Simulation summary

At the SevenNet-l3i5 (machine-learned potential) level, InS [Fm$\bar{3}$m] (in the InSe lattice) shows a polycrystalline longitudinal elastic wave velocity v$_{l}$ of 3.085 km/s, a polycrystalline shear wave velocity of 1.702 km/s and a Debye characteristic temperature from elastic data of 190.3 K.